DFT results

Crystal	Space group	Functional	Result
Na₂InCl₅	Cmcm	r2SCAN+rVV10 shifted to the HSE06 gap	refractive index at long wavelengths 1.66; electronic permittivity 2.74; refractive index at 589 nm 1.69; birefringence at long wavelengths 0.038; birefringence at 589 nm 0.043; Abbe number 32
Sr₂AuAl	P2₁/m	r2SCAN	plasma frequency 3.30 eV; rms Fermi velocity 4.50 ×10⁵ m/s; resistivity times mean free path 23.0 ×10⁻¹⁶ Ω m²; lowest plasma frequency 1.81 eV; highest plasma frequency 5.03 eV; resistivity times mean free path along best axis 10.8 ×10⁻¹⁶ Ω m²